First-principles data

[r2SCAN] Sr4Cu2Zn3 (C2/m): Sr 4d projected DOS at the Fermi level (states/eV per Sr atom) = 0.74, Cu 3d projected DOS at the Fermi level (states/eV per Cu atom) = 0.068, Zn 3d projected DOS at the Fermi level (states/eV per Zn atom) = 0.006